Computed values

Ta diffusion along the coincidence interface of Ru(0001) with Si-terminated 3C-SiC(111), commensurate 4:3 interface supercell, rotated 30°, SiC strained 1.4%/1.4% by r2SCAN (remark: this method missed its lab check; an idealized interface) -> migration energy of the substitutional tantalum–ruthenium vacancy complex along [2-1-10] 2.71 eV, migration energy of the substitutional tantalum–ruthenium vacancy complex along [01-10] 2.71 eV
Ta diffusion along the Σ7 (21-30)[0001] symmetric tilt grain boundary in hcp Ru by r2SCAN (remark: this method missed its lab check; may depend on the cell's width) -> migration energy of the substitutional tantalum–ruthenium vacancy complex along [0001] 2.28 eV, Ta interstitial(cy) migration barrier along [0001] 2.30 eV, Ta interstitial(cy) migration barrier along [4-510] 4.13 eV